{"formula": "cubic Ba3O4Sr", "sg": "Pm-3m, cubic", "case": "+4.5% uniaxial strain along [001], other dimensions held", "xc": "HSE06@PBE", "calculated minimum direct energy gap [eV]": 3.632}
{"formula": "Ga2AlP2N", "sg": "P3m1", "xc": "LDA", "cell volume per atom [Å3/atom]": 17}
{"formula": "monoclinic NbO12Ti5", "sg": "C2/m, monoclinic", "case": "-2.4% biaxial strain in the (001) plane", "xc": "PBEsol", "cell volume per atom [Å3/atom]": 10}
{"formula": "CuBiOTe", "sg": "P4/nmm", "xc": "PBEsol", "remark": "doubtful", "N(E) within ~0.2 eV of E_F [states/eV per atom]": 0.106}